Calculated properties

Ti4GaSi (P4/mcc); r2SCAN; volume-normalized absorption cross section of a small nanosphere in water (400–700 nm) 16 μm²/μm³; volume-normalized absorption cross section of a small nanosphere in water (700–1350 nm) 5.4 μm²/μm³